Positive charge carriers (holes) in wurtzite-derived Mg2SbN3 (#36) was studied in r²SCAN + spin-orbit coupling, where its 300 K Seebeck coefficient when doped to 1e+18 carriers per cubic centimeter equals 572 μV K⁻¹, its 300 K Seebeck coefficient when doped to 1e+19 carriers per cubic centimeter equals 376 μV K⁻¹, its 300 K Seebeck coefficient when doped to 1e+20 carriers per cubic centimeter equals 191 μV K⁻¹ and its 300 K Seebeck coefficient when doped to 1e+21 carriers per cubic centimeter equals 87 μV K⁻¹.

Electrons in Ag2As3 (C2/m) was studied in HSE06 + spin-orbit coupling, where its 300 K Seebeck coefficient when doped to 1e+18 carriers per cubic centimeter equals -457 μV K⁻¹, its 300 K Seebeck coefficient when doped to 1e+19 carriers per cubic centimeter equals -263 μV K⁻¹, its 300 K Seebeck coefficient when doped to 1e+20 carriers per cubic centimeter equals -102 μV K⁻¹ and its 300 K Seebeck coefficient when doped to 1e+21 carriers per cubic centimeter equals -23 μV K⁻¹.

Within r²SCAN + spin-orbit coupling, positive charge carriers (holes) in Cu1 La1 Mg1 Se3 (#11) (remark: The undoped crystal's own electrons and holes change the coefficient by 10 μV/K or more up to 10¹⁸ per cm³ at 900 K, and the second set's often at heavier doping and lower temperature too. Those values hang on the gap, and on giving electrons and holes the same relaxation time. r2SCAN usually makes a gap too narrow. HSE06 gives these bands a gap of 1.49 eV) is found to have a 300 K Seebeck coefficient when doped to 1e+18 carriers per cubic centimeter of 588 μV K⁻¹, a 300 K Seebeck coefficient when doped to 1e+19 carriers per cubic centimeter of 390 μV K⁻¹, a 300 K Seebeck coefficient when doped to 1e+20 carriers per cubic centimeter of 198 μV K⁻¹ and a 300 K Seebeck coefficient when doped to 1e+21 carriers per cubic centimeter of 30 μV K⁻¹.

Within HSE06 + spin-orbit coupling, mobile electrons in tetragonal KN3 (#140) is found to have a 300 K Seebeck coefficient when doped to 1e+18 carriers per cubic centimeter of -515 μV K⁻¹, a 300 K Seebeck coefficient when doped to 1e+19 carriers per cubic centimeter of -319 μV K⁻¹, a 300 K Seebeck coefficient when doped to 1e+20 carriers per cubic centimeter of -140 μV K⁻¹ and a 300 K Seebeck coefficient when doped to 1e+21 carriers per cubic centimeter of -61 μV K⁻¹.

Positive charge carriers (holes) in As1 Ba1 F7 (#2) was studied in HSE06 + spin-orbit coupling, where its 300 K Seebeck coefficient when doped to 1e+18 carriers per cubic centimeter equals 712 μV K⁻¹, its 300 K Seebeck coefficient when doped to 1e+19 carriers per cubic centimeter equals 513 μV K⁻¹, its 300 K Seebeck coefficient when doped to 1e+20 carriers per cubic centimeter equals 313 μV K⁻¹ and its 300 K Seebeck coefficient when doped to 1e+21 carriers per cubic centimeter equals 99 μV K⁻¹.

Within r²SCAN + spin-orbit coupling, positive charge carriers (holes) in Janus SnSeS (remark: The undoped crystal's own electrons and holes change the coefficient by 10 μV/K or more up to 10¹⁸ per cm³ at 900 K, and the second set's often at heavier doping and lower temperature too. Those values hang on the gap, and on giving electrons and holes the same relaxation time. r2SCAN usually makes a gap too narrow. HSE06 gives these bands a gap of 1.48 eV) is found to have a 300 K Seebeck coefficient when doped to 1e+18 carriers per cubic centimeter of 569 μV K⁻¹, a 300 K Seebeck coefficient when doped to 1e+19 carriers per cubic centimeter of 375 μV K⁻¹, a 300 K Seebeck coefficient when doped to 1e+20 carriers per cubic centimeter of 210 μV K⁻¹ and a 300 K Seebeck coefficient when doped to 1e+21 carriers per cubic centimeter of 89 μV K⁻¹.

Within HSE06 + spin-orbit coupling, positive charge carriers (holes) in Ca1 Ge1 Mg1 (#189) is found to have a 300 K Seebeck coefficient when doped to 1e+18 carriers per cubic centimeter of 352 μV K⁻¹, a 300 K Seebeck coefficient when doped to 1e+19 carriers per cubic centimeter of 179 μV K⁻¹, a 300 K Seebeck coefficient when doped to 1e+20 carriers per cubic centimeter of 71 μV K⁻¹ and a 300 K Seebeck coefficient when doped to 1e+21 carriers per cubic centimeter of 32 μV K⁻¹.

Within r²SCAN + spin-orbit coupling, holes in BaCaMgBi2 (Cmc21) (remark: The undoped crystal's own electrons and holes change the coefficient by 10 μV/K or more up to 10¹⁸ per cm³ at 300 K, up to 10¹⁹ at 600 K and up to 10²⁰ at 900 K, and the second set's often at heavier doping and lower temperature too. Those values, of which some even have their sign reversed, hang on the gap, and on giving electrons and holes the same relaxation time. r2SCAN usually makes a gap too narrow. HSE06 gives these bands a gap of 0.11 eV) is found to have a 300 K Seebeck coefficient when doped to 1e+18 carriers per cubic centimeter of 120 μV K⁻¹, a 300 K Seebeck coefficient when doped to 1e+19 carriers per cubic centimeter of 122 μV K⁻¹ and a 300 K Seebeck coefficient when doped to 1e+20 carriers per cubic centimeter of 47 μV K⁻¹.

Positive charge carriers (holes) in Mg5 S1 Te4 (#119) was studied in HSE06 + spin-orbit coupling, where its 300 K Seebeck coefficient when doped to 1e+18 carriers per cubic centimeter equals 470 μV K⁻¹, its 300 K Seebeck coefficient when doped to 1e+19 carriers per cubic centimeter equals 280 μV K⁻¹, its 300 K Seebeck coefficient when doped to 1e+20 carriers per cubic centimeter equals 137 μV K⁻¹ and its 300 K Seebeck coefficient when doped to 1e+21 carriers per cubic centimeter equals 54 μV K⁻¹.

Electrons in CdSnAsP (Cc) was studied in r²SCAN + spin-orbit coupling (remark: The undoped crystal's own electrons and holes change the coefficient by 10 μV/K or more up to 10¹⁸ per cm³ at 900 K, and the second set's often at heavier doping and lower temperature too. Those values hang on the gap, and on giving electrons and holes the same relaxation time. r2SCAN usually makes a gap too narrow. HSE06 gives these bands a gap of 0.74 eV), where its 300 K Seebeck coefficient when doped to 1e+18 carriers per cubic centimeter equals -123 μV K⁻¹ and its 300 K Seebeck coefficient when doped to 1e+19 carriers per cubic centimeter equals -41 μV K⁻¹.

Within HSE06 + spin-orbit coupling, mobile electrons in Nb2 Se9 (#2) is found to have a 300 K Seebeck coefficient when doped to 1e+18 carriers per cubic centimeter of -611 μV K⁻¹, a 300 K Seebeck coefficient when doped to 1e+19 carriers per cubic centimeter of -414 μV K⁻¹, a 300 K Seebeck coefficient when doped to 1e+20 carriers per cubic centimeter of -223 μV K⁻¹ and a 300 K Seebeck coefficient when doped to 1e+21 carriers per cubic centimeter of -72 μV K⁻¹.

Within HSE06 + spin-orbit coupling, mobile electrons in Ba1 H2 O10 V2 Zn3 (#166) is found to have a 300 K Seebeck coefficient when doped to 1e+18 carriers per cubic centimeter of -709 μV K⁻¹, a 300 K Seebeck coefficient when doped to 1e+19 carriers per cubic centimeter of -511 μV K⁻¹, a 300 K Seebeck coefficient when doped to 1e+20 carriers per cubic centimeter of -314 μV K⁻¹ and a 300 K Seebeck coefficient when doped to 1e+21 carriers per cubic centimeter of -126 μV K⁻¹.

Within r²SCAN + spin-orbit coupling, positive charge carriers (holes) in F6 Rb2 Zr1 (#164) (remark: The holes are so heavy that they may hop rather than move in bands, which the calculation assumes) is found to have a 300 K Seebeck coefficient when doped to 1e+18 carriers per cubic centimeter of 858 μV K⁻¹, a 300 K Seebeck coefficient when doped to 1e+19 carriers per cubic centimeter of 660 μV K⁻¹, a 300 K Seebeck coefficient when doped to 1e+20 carriers per cubic centimeter of 461 μV K⁻¹ and a 300 K Seebeck coefficient when doped to 1e+21 carriers per cubic centimeter of 263 μV K⁻¹.

Within r²SCAN + spin-orbit coupling, mobile electrons in La3 O6 Sn1 (#148) is found to have a 300 K Seebeck coefficient when doped to 1e+18 carriers per cubic centimeter of -704 μV K⁻¹, a 300 K Seebeck coefficient when doped to 1e+19 carriers per cubic centimeter of -506 μV K⁻¹, a 300 K Seebeck coefficient when doped to 1e+20 carriers per cubic centimeter of -307 μV K⁻¹ and a 300 K Seebeck coefficient when doped to 1e+21 carriers per cubic centimeter of -99 μV K⁻¹.

Within r²SCAN + spin-orbit coupling, mobile electrons in Ba1 Ge1 Sr1 (#62) (remark: The undoped crystal's own electrons and holes change the coefficient by 10 μV/K or more up to 10¹⁸ per cm³ at 300 K, up to 10¹⁹ at 600 K and up to 10¹⁹ at 900 K, and the second set's often at heavier doping and lower temperature too. Those values hang on the gap, and on giving electrons and holes the same relaxation time. r2SCAN usually makes a gap too narrow. HSE06 gives these bands a gap of 0.36 eV) is found to have a 300 K Seebeck coefficient when doped to 1e+18 carriers per cubic centimeter of -289 μV K⁻¹, a 300 K Seebeck coefficient when doped to 1e+19 carriers per cubic centimeter of -131 μV K⁻¹ and a 300 K Seebeck coefficient when doped to 1e+20 carriers per cubic centimeter of -45 μV K⁻¹.

Positive charge carriers (holes) in In2 S3 (#167) was studied in r²SCAN + spin-orbit coupling (remark: The undoped crystal's own electrons and holes change the coefficient by 10 μV/K or more up to 10¹⁸ per cm³ at 900 K, and the second set's often at heavier doping and lower temperature too. Those values hang on the gap, and on giving electrons and holes the same relaxation time. r2SCAN usually makes a gap too narrow. HSE06 gives these bands a gap of 1.40 eV), where its 300 K Seebeck coefficient when doped to 1e+18 carriers per cubic centimeter equals 637 μV K⁻¹, its 300 K Seebeck coefficient when doped to 1e+19 carriers per cubic centimeter equals 439 μV K⁻¹, its 300 K Seebeck coefficient when doped to 1e+20 carriers per cubic centimeter equals 246 μV K⁻¹ and its 300 K Seebeck coefficient when doped to 1e+21 carriers per cubic centimeter equals 86 μV K⁻¹.